Computed values

Calculations on an ultrathin sheet of ScInS3 [Cmc2_1] (2-layer slab) with rVV10 yield a cleavage energy of 0.37 J m⁻².
With r2SCAN+D3(BJ), we obtain for an ultrathin sheet of ordered Hf0.5Ti0.5S0.5Se1.5 [Pm] (2-layer slab) a cleavage energy of 0.40 J m⁻².
With vdW-DF2, we obtain for an ultrathin sheet of Li2PdBr6 [P-31m] (4-layer slab) a cleavage energy of 0.21 J m⁻².
With rVV10, we obtain for an ultrathin sheet of ReTe2 [P-1] (2-layer slab) a cleavage energy of 0.44 J m⁻².